We ran ωB97X-D3(BJ) on gaseous Mo(MeCp)(CO)2⁻ (singlet, anion of: dicarbonyl(methylcyclopentadienyl)molybdenum) and found that its shortest Mo-C distance (center to ligand) is 1.909 Å, its longest Mo-C distance (center to ligand) is 2.460 Å, its C-Mo-C angle is 88 degrees, its smallest C-Mo-MeCp angle is 122 degrees and its largest C-Mo-MeCp angle is 123 degrees.
We ran HSE06 on r²SCAN geometries on an In atom (bonded to 5 O; 3.00 Å from the defect) at an O vacancy (charge 0; the missing O was bonded to 3 In and 1 Zn; nearest metals In at 1.7 Å, Zn at 1.8 Å, In at 2.2 Å, In at 3.0 Å and In at 3.3 Å) in amorphous In-Zn oxide (In:Zn = 2:1) (remark: such values missed their lab check, which had only other elements; a learned potential made the glass; it may ionize in a larger cell) and found that its quadrupole coupling C_Q of ¹¹⁵In is -355 MHz.
We ran r²SCAN-D4//ωB97X-D3(BJ) on dissociative ionization of gaseous CaS by electron impact to give Ca + S⁺ + 2 e⁻ (remark: not checked against measurements) and found that its thermochemical threshold energy at 0 K is 14.32 eV.
We ran r²SCAN+rVV10 on Dy-doped wurtzite GaN with Dy on 25% of cation sites (stress-free, one quasi-random Ga36Dy12N48 cell) (remark: not checked against measurements) and found that its static permittivity perpendicular to c (at fixed strain) is 11.03 and its static permittivity along c (at fixed strain) is 13.36.
We ran DFT (r2SCAN) on Mn on Hf's site in monoclinic HfO2 (P21/c) (in its lowest form at each charge) (remark: not checked against measurements) and found that its transition level above valence band (0/-1) is 1.77 eV, its pressure coefficient of the transition level's height above the valence band (0/-1) is 33 meV/GPa and its pressure coefficient of the transition level's depth below the conduction band (0/-1) is -27 meV/GPa.
When the reaction Mo(CH3C(CH2)(CH3)N)((CH3)3CN)(N(CH3)2)2* → Mo((CH3)3CN)(N(CH3)2)2* + CH3C(CH2)(CH3)N* on Si-terminated Mo3Si(110) is calculated with optB88-vdW//rev-vdW-DF2 (remark: this method puts whole depositions too far uphill), the reaction energy (each species adsorbed separately) is -0.29 eV.
When O vacancy with added Cl near the amorphous SiO2/amorphous InGaZnO4 interface (model 2) (6.6 Å into the amorphous InGaZnO4 from interface 1) is calculated with hybrid DFT (HSE06) (remark: one site in one model; not checked against measurements), the binding energy (positive if bound) relative to a free Cl atom (charge +1 before and after) is 4.22 eV and the binding energy (positive if bound) relative to a free Cl atom (Fermi level at the CBM of amorphous InGaZnO4) is 3.57 eV.
When a same-plane pair of adjacent sulfur vacancies in an isolated GaS monolayer is calculated with r²SCAN+rVV10 (remark: such values missed their lab check), the transition level above valence band (+2/+1) is -0.30 eV, the transition level below conduction band (+2/+1) is 3.10 eV, the transition level relative to the vacuum level (+2/+1) is -6.79 eV, the transition level above valence band (+1/0) is 0.32 eV, the transition level below conduction band (+1/0) is 2.49 eV and the transition level relative to the vacuum level (+1/0) is -6.18 eV.
We ran vdW-DF2 on octafluorocyclobutane adsorbed on bare Cu(111) (coverage 1.14 per nm², intact) (remark: the same calculation in r2SCAN+rVV10 missed its lab check) and found that its adsorption energy (negative if bound) is -0.30 eV.
When the reaction N-H* + Ru(tmm)(CO)3 → N-Ru(CO)3(tmm·H)* (Ru(tmm)(CO)3 = tricarbonyl(trimethylenemethane)ruthenium) at a full inhibitor layer of trichloro(propyl)silane (bound by Si(nPr)Cl3 + H* → SiC3H7Cl2* + HCl; 2.6 per nm²) on amorphous Si3N4 surface with 4.3 NH2 nm⁻² and 4.3 NH nm⁻² (1.16 nm² cell, gas at 10 Pa) is calculated with transition-state theory on optB88-vdW//r²SCAN+rVV10 (remark: not checked against measurements; a higher saddle may lie on the way; from a constrained structure, not a true saddle; its edge-sharing tetrahedra may be unusually reactive; one patch of a glass that a learned potential made; the slab has a lower form; with estimated vibrations), the log10 of the rate constant of the reaction from the adsorbed state in s⁻¹ (250 °C) is -14.1.
When the reaction Mo((CH3)3CN)* → Mo(CH3C(CH2)(CH3)N)* + H* on Si-terminated Mo5Si3(110) is calculated with r²SCAN+rVV10//rev-vdW-DF2 (remark: the same calculation in rev-vdW-DF2 missed its lab check), the activation barrier from the adsorbed reactant is 2.19 eV.
When the reaction FeCl(CO)(g) → Fe(CO)(g) + Cl(g) is calculated with CCSD(T)//ωB97X-D3(BJ) (remark: not checked against measurements; a ground state's spin is unsure), the bond dissociation energy at 0 K is 4.93 eV.
When L12 NbZn3 (Pm-3m) is calculated with hybrid DFT (HSE06) (remark: not checked against measurements), the Fermi surface area summed over both spins is 20.5 Å⁻², the mean Fermi velocity is 7.42 ×10⁵ m/s and the density of states at the Fermi level is 0.278 states/(eV atom).
We ran LAK ΔSCF on r²SCAN geometries on an O atom (neighbours Ga at 2.00 Å (which has 5 O), In at 2.06 Å (6 O), In at 2.11 Å (6 O), In at 2.20 Å (6 O)) in amorphous In-Ga-Zn oxide (In:Ga:Zn = 3:2:1) (defect-free, quenched sample 2) (remark: not checked against measurements; a learned potential made the glass) and found that its core-level O 1s binding-energy shift (relative to its element's mean in the defect-free film) is 0.11 eV.
We ran ωB97M-V//ωB97X-D3(BJ) on gaseous GaMe2(NC4H8) (name: dimethyl(pyrrolidino)gallium) (remark: not checked against measurements) and found that its adiabatic ionization energy is 7.15 eV.
We ran LAK on r²SCAN geometries on an O atom (bonded to 1 In and 2 Ga; 3.07 Å from the defect) at interstitial H (charge -1; as a hydroxyl; nearest metals In at 2.6 Å, Ga at 2.6 Å, In at 2.8 Å, In at 2.8 Å and In at 3.1 Å) in In-Ga-O in the amorphous phase (In:Ga at. ratio 3:1) (remark: such values missed their lab check; a learned potential made the glass; it may ionize in a larger cell; metals trap two of the electrons, and in HSE06 such forms are almost never as stable as charge +1; includes a lasting rearrangement of the glass) and found that its quadrupole coupling C_Q of ¹⁷O is 4.70 MHz.
When acid hydrolysis of the Si–N bond in the SiCN cluster model Si(CH2SiH3)(OH)2-NHSiH3 by aqueous H3O⁺ (3 further explicit waters, etchant at 1 mol/L, associative path) is calculated with ωB97M-V/SMD//B3LYP-D4 (remark: this method missed its lab check), the Gibbs energy of the reactant complex relative to the separated reactants (25 °C) is 21.9 kJ/mol, the Gibbs energy of the first transition state relative to the separated reactants (Si-O forms, 25 °C) is 39.4 kJ/mol, the Gibbs energy of the intermediate relative to the separated reactants (adduct, 25 °C) is 26.9 kJ/mol, the Gibbs energy of the second transition state relative to the separated reactants (Si-N breaks and H transfer, 25 °C) is 44.9 kJ/mol and the Gibbs energy of the product complex relative to the separated reactants (25 °C) is -27.5 kJ/mol.
When the reaction C6H5FN* + H* → FC6H4NH2 at a full inhibitor layer of FC6H4NH2 (bound by FC6H4NH2 + OH* → C6H5NF* + H2O; 3.6 per nm²) on amorphous Al2O3 surface bearing 7.2 OH groups per nm² (1.11 nm² cell) is calculated with transition-state theory on optB88-vdW//r²SCAN+rVV10 (remark: r2SCAN+rVV10 missed its lab check on layers' densities and losses; one patch of a glass that a learned potential made; the slab has a lower form), the Arrhenius activation energy of the forward reaction (250 °C) is 0.72 eV, the log10 of the rate constant of the forward reaction in s⁻¹ (250 °C) is 5.9, the log10 of the reverse rate constant in s⁻¹ (250 °C) is 8.1, the Arrhenius activation energy of desorption of the gaseous product (250 °C) is 1.17 eV and the log10 of the rate constant of desorption of the gaseous product in s⁻¹ (250 °C) is 7.1.
We ran DFT (r2SCAN) on interstitial H in amorphous In-Ga-Zn oxide (In:Ga:Zn = 1:1:4) (mean over sites) (remark: a learned potential made the glass; not checked against measurements; leaves out levels buried in the valence band, so may be too shallow; some of its traps are shallow in r2SCAN, and may ionise in a larger cell) and found that its filled Kohn-Sham defect level relative to the conduction band minimum (charge -1, as a hydroxyl beside two trapped electrons) is -0.25 eV.
When gaseous SeO3 (name: selenium trioxide) is calculated with PBE0-D3(BJ)//ωB97X-D3(BJ), the vertical ionization energy is 12.72 eV.
We ran DFT (r2SCAN) on an extra Al atom in hydrogenated amorphous carbon (a-C:H) with 36% H (charge 0, mean over cells' lowest sites) (remark: not checked against measurements; the glass is a bond-switching model; the glass settled further in some cells; an electronic state is unsure) and found that its solution energy (against bulk Al) is 1.40 eV and its solution energy (against a free Al atom) is -2.19 eV.
When the gas-phase reaction Rh(CH2CHCH2)(CO)2 + HCl → RhCl(CO)2 + CH3CHCH2 is calculated with transition-state theory with Eckart tunneling on ωB97M-V//ωB97X-D3(BJ) (remark: this method missed its lab check on rates; a lower saddle may exist), the log10 of the reaction probability per collision (100 °C, high-pressure limit) is -14.0, the log10 of the reaction probability per collision (200 °C, high-pressure limit) is -12.0, the log10 of the reaction probability per collision (300 °C, high-pressure limit) is -10.6 and the log10 of the reaction probability per collision (400 °C, high-pressure limit) is -9.6.
When interstitial B in W (Im-3m) (most stable site, B next to 6 W, B taken from B2H6 with release of H2) is calculated with PBEsol on rescaled r²SCAN geometries (remark: the same calculation in r2SCAN missed its lab check on heats of solution), the solution energy (without zero-point energy) is 2.24 eV and the solution energy (with zero-point energy from r2SCAN) is 1.95 eV.
We ran RPBE + transition-state theory with r²SCAN vibrations on Al2Lu (Fd-3m) (stoichiometric crystal) (remark: the same calculation in r2SCAN missed its lab check on diffusion in compounds; a lower path may exist) and found that its Arrhenius activation energy at 300 °C of the net-transport (not tracer) diffusivity of whole formula units is 2.49 eV, its log10 of the net-transport (not tracer) diffusivity of whole formula units in cm²/s at 100 °C is -35.1, its log10 of the net-transport (not tracer) diffusivity of whole formula units in cm²/s at 300 °C is -23.3 and its log10 of the net-transport (not tracer) diffusivity of whole formula units in cm²/s at 400 °C is -20.1.